Computed values

| crystal | system | method | remark | result |
|---|---|---|---|---|
| HI adsorbed on the (111) surface of rhodium precovered with 1.3 hfac per nm² | 1.57 nm² cell, hfac: hexafluoroacetylacetonate | r2SCAN+rVV10//rev-vdW-DF2 | the same calculation in rev-vdW-DF2 missed its lab check on clean surfaces; the slab's lower magnetic state isn't used | E_ads (negative if bound) -1.15 eV |
| SiH3N(CH3)2 adsorbate on Si-terminated Mo3Si(110) bearing 8.9 Cl atoms nm⁻² | slab area 1.35 × 10⁻¹⁴ cm² per cell | optB88-vdW//rev-vdW-DF2 | the same calculation in rev-vdW-DF2 missed its lab check on clean surfaces | E_ads (negative if bound) -0.54 eV |
| MoO2F2* on C2H5-precovered Mo(110), 3.6 C2H5 nm⁻² | slab area 1.12 × 10⁻¹⁴ cm² per cell | RPBE//rev-vdW-DF2 | the same calculation in rev-vdW-DF2 missed its lab check on clean surfaces | E_ads (negative if bound) -2.04 eV |
| CO2* on CO-precovered Ir(211), 9.1 CO nm⁻² | slab area 1.09 × 10⁻¹⁴ cm² per cell | r2SCAN+rVV10//rev-vdW-DF2 | the same calculation in rev-vdW-DF2 missed its lab check on clean surfaces | E_ads (negative if bound) -0.29 eV |
| Ru(acac)2(CO)2 adsorbed on Al-terminated RuAl(100) precovered with 4.3 C2H5 per nm² | 1.61 nm² cell, acac: acetylacetonate | optB88-vdW//rev-vdW-DF2 | the same calculation in rev-vdW-DF2 missed its lab check on clean surfaces | E_ads (negative if bound) -1.97 eV |
| Al(CH3)2Cl adsorbed on the PF3-precovered (3.3 nm⁻²), Al/Co-terminated CoAl(110) surface | slab area 0.91 × 10⁻¹⁴ cm² per cell | RPBE//rev-vdW-DF2 | the same calculation in rev-vdW-DF2 missed its lab check on clean surfaces; an adsorbate has partly split | E_ads (negative if bound) 0.48 eV |
| HfCp(NMe2)3 adsorbed on fluorinated anatase TiO2(101), with 5.2 terminal F and 5.2 bridging F per nm² | non-dissociative adsorption, θ = 0.86 nm⁻² | r2SCAN+rVV10 | not checked against measurements; the gap nearly closes, so it's sensitive to the cell and method | adsorption energy E_ads (negative = exothermic) -1.71 eV |
| atomic Cl adsorbed on Si-terminated tetragonal MoSi2(112) precovered with 3.6 (Cp) per nm² | 1.65 nm² cell | RPBE//rev-vdW-DF2 | the same calculation in rev-vdW-DF2 missed its lab check on clean surfaces; the search may have missed a lower arrangement of the layer | E_ads (negative if bound) -2.78 eV |
| CF4 bound to hydroxylated monoclinic HfO2(001), areal density of bridging OH 7.6/nm² | non-dissociative adsorption, θ = 0.95 nm⁻² | rev-vdW-DF2//r2SCAN+rVV10 | not checked against measurements | adsorption energy E_ads (negative = exothermic) -0.20 eV |
| GeH4 on the fully Si–H terminated 4H-SiC(0001) surface | non-dissociative adsorption, θ = 1.02 nm⁻² | r2SCAN+rVV10 | not checked against measurements | adsorption energy E_ads (negative = exothermic) -0.13 eV |
| HI* on CH2CHCHCH2-precovered Ru(0001), 2.0 CH2CHCHCH2 nm⁻² | slab area 1.02 × 10⁻¹⁴ cm² per cell | rev-vdW-DF2 | this method missed its lab check on clean surfaces | E_ads (negative if bound) -0.71 eV |
| Si2Cl6 on fluorinated β-phase Ga2O3(010) with terminal and bridging F densities of 2.9 and 8.7 nm⁻² | non-dissociative adsorption, θ = 0.73 nm⁻² | rev-vdW-DF2//r2SCAN+rVV10 | not checked against measurements; the surface is metastable, as it has a lower form | adsorption energy E_ads (negative = exothermic) -0.75 eV |
| Ni(iPr-amd)2 adsorbed on Al/Ni-terminated NiAl(110) precovered with 1.8 CH3CH(CH2)CH3 per nm² | 1.64 nm² cell, iPr-amd: N,N'-diisopropylacetamidinate | r2SCAN+rVV10//rev-vdW-DF2 | the same calculation in rev-vdW-DF2 missed its lab check on clean surfaces | E_ads (negative if bound) -1.78 eV; shift in adsorption energy vs. the clean surface (positive if weaker) 0.45 eV |
| H2 on nickel-terminated δ-Ni2Si(100) (axes b < a < c) with a pre-existing PF3 coverage of 2.9 per nm² | slab area 1.05 × 10⁻¹⁴ cm² per cell | RPBE//rev-vdW-DF2 | the same calculation in rev-vdW-DF2 missed its lab check on clean surfaces | E_ads (negative if bound) -0.30 eV; shift in adsorption energy vs. the clean surface (positive if weaker) 0.08 eV |
| clean GaP(110) with adsorbed CH4 | non-dissociative adsorption, θ = 0.80 nm⁻² | r2SCAN+rVV10 | this method missed its lab check | adsorption energy E_ads (negative = exothermic) -0.20 eV |
| atomic N adsorbed on bare Ge(111), with adatoms and rest atoms (2×2) | adsorbate surface density 0.60 × 10¹⁸ m⁻² | HSE06-D3//r2SCAN+rVV10 | the same calculation in r2SCAN+rVV10 missed its lab check; a bond of the surface opens | adsorption energy E_ads (negative = exothermic) -3.77 eV; ΔE_ads relative to ½ N2(g) 1.13 eV |